{"formula": "MoSn3S6Se2", "sg": "C2/m", "case": "at 2 GPa", "xc": "DFT-PBEsol", "V/N [Å3/atom]": 22.2}
{"formula": "Zn4BeMgS6", "sg": "Cm", "case": "-2% uniaxial deformation along [100]", "xc": "PET-OMat-S (machine-learned potential)", "V/N [Å3/atom]": 19.4}